Simulation summary

tetragonal ZrTiAuIn (P4mm, #99) / DFT-r2SCAN / colour CIELAB (L*): 75 / colour CIELAB (a*): -1 / colour CIELAB (b*): 5 / colour CIELAB (C*): 5
tetragonal Sc2Ge (P4/nmm, #129) / DFT-r2SCAN / colour CIELAB (L*): 77 / colour CIELAB (a*): -1 / colour CIELAB (b*): 2 / colour CIELAB (C*): 2
L21 ScAg2In / DFT-r2SCAN / colour CIELAB (L*): 72 / colour CIELAB (a*): 11 / colour CIELAB (b*): 0.00 / colour CIELAB (C*): 11
hexagonal EuCdSn (P63mc, #186) / DFT-r2SCAN / colour CIELAB (L*): 82 / colour CIELAB (a*): -6 / colour CIELAB (b*): 3 / colour CIELAB (C*): 6
Sr2PtGa4Sn2 (I4/mmm) / DFT-r2SCAN / colour CIELAB (L*): 80 / colour CIELAB (a*): 2 / colour CIELAB (b*): -4 / colour CIELAB (C*): 4
rhombohedral Sr2LaCu9 (R-3m, #166) / DFT-r2SCAN / colour CIELAB (L*): 80 / colour CIELAB (a*): 2 / colour CIELAB (b*): 5 / colour CIELAB (C*): 6
orthorhombic YZr2Cu4Ge4 (Immm, #71) / DFT-r2SCAN / colour CIELAB (L*): 76 / colour CIELAB (a*): 0.00 / colour CIELAB (b*): 1 / colour CIELAB (C*): 1
rhombohedral Sr3LaRh8 (R3m, #160) / DFT-r2SCAN / colour CIELAB (L*): 84 / colour CIELAB (a*): 2 / colour CIELAB (b*): 16 / colour CIELAB (C*): 16
tetragonal Ti5Ir4Zn (P4/mmm, #123) / DFT-r2SCAN / colour CIELAB (L*): 74 / colour CIELAB (a*): 1 / colour CIELAB (b*): -1 / colour CIELAB (C*): 2
trigonal AuIn2Te4 (P3m1, #156) / r2SCAN+rVV10 / colour CIELAB (L*): 64 / colour CIELAB (a*): 1 / colour CIELAB (b*): -3 / colour CIELAB (C*): 3
orthorhombic Sr2Ag4In5 (Immm, #71) / DFT-r2SCAN / colour CIELAB (L*): 87 / colour CIELAB (a*): -1 / colour CIELAB (b*): 2 / colour CIELAB (C*): 2
CaRhSn (Pnma) / DFT-r2SCAN / colour CIELAB (L*): 76 / colour CIELAB (a*): 9 / colour CIELAB (b*): 7 / colour CIELAB (C*): 11
orthorhombic ZrRh3In2 (Cmmm, #65) / DFT-r2SCAN / colour CIELAB (L*): 73 / colour CIELAB (a*): 1 / colour CIELAB (b*): 1 / colour CIELAB (C*): 1
orthorhombic Ba2PtSn3 (Pmm2, #25) / DFT-r2SCAN / colour CIELAB (L*): 73 / colour CIELAB (a*): -1 / colour CIELAB (b*): 1 / colour CIELAB (C*): 2
monoclinic Rh5IrIn6 (P2/m, #10) / DFT-r2SCAN / colour CIELAB (L*): 75 / colour CIELAB (a*): 0.00 / colour CIELAB (b*): 3 / colour CIELAB (C*): 3
orthorhombic Pd5GaAl2 (Pbam, #55) / DFT-r2SCAN / colour CIELAB (L*): 81 / colour CIELAB (a*): 0.00 / colour CIELAB (b*): 5 / colour CIELAB (C*): 5
cubic Sc6Mg2ON (Fm-3m, #225) / DFT-r2SCAN / colour CIELAB (L*): 75 / colour CIELAB (a*): -2 / colour CIELAB (b*): 8 / colour CIELAB (C*): 9
cubic Zr6ZnGa (Pm-3, #200) / DFT-r2SCAN / colour CIELAB (L*): 83 / colour CIELAB (a*): 3 / colour CIELAB (b*): -1 / colour CIELAB (C*): 3
FeCrN2 (I-42d) / DFT-r2SCAN / colour CIELAB (L*): 70 / colour CIELAB (a*): -1 / colour CIELAB (b*): 1 / colour CIELAB (C*): 1
tetragonal ReOF3 (P42/mnm, #136) / r2SCAN+rVV10 / colour CIELAB (L*): 65 / colour CIELAB (a*): -6 / colour CIELAB (b*): 30 / colour CIELAB (C*): 31
cubic ZrCo3B (Pm-3m, #221) / DFT-r2SCAN / colour CIELAB (L*): 78 / colour CIELAB (a*): -3 / colour CIELAB (b*): 0.00 / colour CIELAB (C*): 3
La4AgGeN (Cmcm) / DFT-r2SCAN / colour CIELAB (L*): 73 / colour CIELAB (a*): 1 / colour CIELAB (b*): 2 / colour CIELAB (C*): 2
Ag12Zn3Ga (P4/mmm) / DFT-r2SCAN / colour CIELAB (L*): 93 / colour CIELAB (a*): 0.00 / colour CIELAB (b*): 4 / colour CIELAB (C*): 4
cubic EuCu (Pm-3m, #221) / DFT-r2SCAN / colour CIELAB (L*): 70 / colour CIELAB (a*): -6 / colour CIELAB (b*): -5 / colour CIELAB (C*): 8